Simulation summary

A neutral F vacancy (VF) in trigonal CsAgZrF₆ in P312 (54-site supercell) was studied in PBEsol, where its calculated largest spacing between adjacent energy levels near the Fermi level equals 1.534 eV and its calculated occupied-unoccupied gap equals 0.715 eV.
triclinic As₅P₃ in P1 was studied in r2SCAN+D3(BJ), where its average distance from As to its 3 nearest neighbors equals 2.398 Å.
a (100)-oriented tetragonal ScZrTe surface in P4/nmm (film thickness 12.2 Å) was studied in HSE06, where its work function Φ equals 3.38 eV.
A N dopant on a S site (NS) in a sheet of TaS₂ (12.5% N doping) was studied in LDA (VWN), where its electronic density of states near the Fermi level (within about 0.4 eV) equals 0.409 states/eV per atom.
A neutral O vacancy (VO) in trigonal SrCoSeO₆ in P312 (27-site supercell) was studied in HSE06, where its total spin magnetic moment of the cell equals 3 Bohr magnetons and its maximum spin magnetic moment on a single atom equals 1.682 Bohr magnetons.
An As dopant on a S site (AsS) (site 4 of 4) in orthorhombic Y₂MnS₄ in Cmc2₁ (sublattice concentration 1/16) was studied in vdW-DF2 (remark: not the ground state), where its calculated occupied-unoccupied gap equals 0.019 eV.
Within r²SCAN, a (100)-oriented tetragonal Ti₂TaNi₂Al₅ surface in P4/mbm (film thickness 17.2 Å) is found to have an electronic density of states near the Fermi level (within about 0.2 eV) of 0.561 states/eV per atom.
Within HSE06, a Sb dopant on a Hf site (SbHf) in tetragonal SrHfO₃ (sublattice concentration 1/6) is found to have a calculated occupied-unoccupied gap of 0.000 eV.
orthorhombic Cs₂PdS₂ in Cmc2₁ was studied in r²SCAN, where its E_form equals -1.05 eV/atom.
monoclinic Ti₂NbAl₉ in C2/m was studied in SCAN, where its electronic density of states near the Fermi level (within about 0.4 eV) equals 0.342 states/eV per atom.
Within PBEsol, a Se dopant on a Te site (SeTe) in hexagonal Nb₃AsTe₃ in P6₃/m (sublattice concentration 1/18) is found to have an electronic density of states near the Fermi level (within about 0.4 eV) of 0.434 states/eV per atom.
Within HSE06, Pd substituting for Ta (7-fold site) in Ta3B4 in Immm (1 in 15) is found to have a substitution energy E_sub of 2.40 eV.
Within r2SCAN+D3(BJ)-ATM, a (100)-oriented tetragonal Zr₂TiO₆ surface in P4₂/mnm (film thickness 7.1 Å) is found to have a γ_surf of 1.36 J/m^2.
a (100)-oriented tetragonal K₃InBr₄ surface in I4/mmm (film thickness 9.8 Å) was studied in HSE06, where its calculated E_g equals 3.47 eV.
a (100)-oriented monoclinic YInSe₃ surface in P2₁/m (film thickness 13.9 Å) was studied in r²SCAN, where its γ_surf equals 0.21 J/m^2.
A neutral Cl vacancy (VCl) in orthorhombic La₂CN₃Cl in Cmmm (28-atom supercell, referenced to the pure elements) was studied in PBEsol, where its E_form equals 4.33 eV.